DFT results

Formula; Space group; Case; Functional; Remark; Enthalpy of formation [eV per atom]
Nb6IrAu; P-4m2; 2 + 2 superlattice; SCAN; doubtful: it includes the strain energy of another functional's geometry; -0.4
ordered CdTe0.5Se0.5; C2/m; -; PW91; doubtful: it includes the strain energy of another functional's geometry; -0.4
ordered In0.5Al0.5Sb0.5P0.5; Pmm2; -; PET-OMat-S (machine-learned potential); -; -0.2
Li2TaSbS6; R3; (2+2) SL; PET-OMat-S (machine-learned potential); -; -0.7
ordered ZrMo0.5W0.5N2; P-6m2; (1+1) SL; PET-MAD-S 1.6 (machine-learned potential); -; -0.9
Sc2TaNbRu2Fe2; P4mm; 1 + 1 superlattice; PBEsol; -; -0.4
CsRbSe; P4/mmm; (4+4) SL; PET-OMat-S (machine-learned potential); -; -1.1
ScInAlN3; P3m1; -; PBEsol; -; -1.0
ZrTiCr2N4; P4/mmm; 1 + 1 superlattice; PBE; -; -1.0
NaLiTe2; P3m1; -; r2SCAN; -; -0.8
B2 MgAu; Pm-3m; -; PBEsol; -; -0.6
PdPtBiSn; P3m1; 1 + 1 superlattice; PET-OMAD-S (machine-learned potential); -; -0.4